Within r2SCAN, Cu2InGaO4 (space group P-6m2) is found to have a cell length a of 3.132 Å, a lattice parameter c of 23.10 Å, a crystallographic density Dx of 6.356 g/cc and a mean nearest-neighbor separation of 1.902 Å.
S2 Sb2 Se1 (space group R3̄m, no. 166) ((0001) biaxial strain, ε = -1.5%) was studied in HSE06+D3, where its cell length a equals 3.849 Å, its lattice parameter c equals 29.13 Å, its crystallographic density Dx equals 5.154 g/cc, its mean nearest-neighbor separation equals 2.698 Å, its shortest Se nearest-neighbour distance equals 2.944 Å and its distance from selenium to the furthest atom in its first coordination sphere equals 2.944 Å.
Ce1 O4 Sn1 (space group P4/mmm, no. 123) ((001) biaxial strain, ε = -4.5%) was studied in HSE06, where its cell length a equals 3.537 Å, its lattice parameter c equals 5.381 Å, its crystallographic density Dx equals 7.962 g/cc, its mean nearest-neighbor separation equals 2.186 Å, its shortest Ce nearest-neighbour distance equals 2.279 Å and its distance from cerium to the furthest atom in its first coordination sphere equals 2.279 Å.
Within r2SCAN, Cu3Au-type HfPt₃ is found to have a cell length a of 4.007 Å, a crystallographic density Dx of 19.71 g/cc, a mean nearest-neighbor separation of 2.833 Å and a mean Hf–neighbor distance (12 nearest neighbors) of 2.833 Å.